First-principles data

We ran r2SCANh on lithium niobite (LiNbO<sub>2</sub>) and found that its calculated band-gap energy is 2.4 eV.